{"compound": "YAl2N3", "space_group": "No. 36", "system": "+2% uniaxial strain along [010], other dimensions held", "method": "HSE06@PBE", "calculated band gap Eg [eV]": 3.66}
{"compound": "CdZn4S5", "space_group": "R3m", "method": "SevenNet-l3i5+D3(BJ) (machine-learned potential)", "Voigt–Reuss–Hill shear modulus [GPa]": 24.52, "Young's modulus (Voigt–Reuss–Hill average) [GPa]": 66.12, "C11 [GPa]": 111.3, "C12 [GPa]": 53.88, "C13 [GPa]": 48.72, "C33 [GPa]": 129.0}